First-principles data

| compound | symmetry | case | theory | remark | result |
|---|---|---|---|---|---|
| rutile tin(IV) oxide | - | cadmium at the tin position, charge -1, spin 1/2, about C2h symmetry, nucleus: Sn with 6 O at 2.01 to 2.08 Å, 3.63 Å from the atom with the most spin, mean of 4 alike | HSE06 | - | net spin on the atom (in its Voronoi cell) -0.001 electrons; net s spin on the atom (in its PAW sphere) -0.002 electrons; net p spin on the atom (in its PAW sphere) -0.001 electrons; net d spin on the atom (in its PAW sphere) 0.002 electrons |
| A-lanthanum sesquioxide | - | antimony at the lanthanum position, charge +1, spin 1/2, about C3v symmetry, nucleus: La with 7 O at 2.34 to 2.66 Å, 3.65 Å from the atom with the most spin, mean of 3 alike | r2SCAN on HSE06 geometries | this charge is never the stable one | net spin on the atom (in its Voronoi cell) 0.002 electrons |
| zinc-blende GaP | F-43m | Hg on Ga's site, charge 0, spin 1/2, about Cs symmetry, nucleus: Ga with 4 P at 2.34 to 2.37 Å, 2.34 Å from the atom with the most spin, mean of 2 alike | r2SCAN on HSE06 geometries | probably depends on the cell's size; sensitive to the k-mesh | net spin on the atom (in its Voronoi cell) 0.003 electrons |
| ZrSiO4 | I41/amd | P on Si's site next to P on Si's site, charge +1, spin 1/2, about Cs symmetry, nucleus: Si with 4 O at 1.61 to 1.63 Å, 3.65 Å from the atom with the most spin, mean of 2 alike | r2SCAN on HSE06 geometries | this charge is never the stable one | net spin on the atom (in its Voronoi cell) 0.005 electrons |